DFT results

Crystal & System & Method & Remark & Shortest Ba–X distance (X = any atom) [Å] \\
\hline
an extra Ba atom in organosilicate glass (SiCOH) with CH2 as a quarter of its bridges & charge +2, mean over cells' lowest sites & DFT-r2SCAN & this method missed its lab check; the glass is a bond-switching model & 2.66 \\
one Ba interstitial in organosilicate glass (SiCOH) with one CH3 per Si & charge state q = 0, lowest-energy site per supercell, averaged over supercells & DFT-r2SCAN & this method missed its lab check; the glass is a bond-switching model & 2.36 \\
an extra Ba atom in hydrogenated amorphous silicon nitride (SiN:H) with 20% H & charge +1, mean over cells' lowest sites & DFT-r2SCAN & this method missed its lab check; the glass is a bond-switching model; charge or spin leaves the guest in some cells & 2.62 \\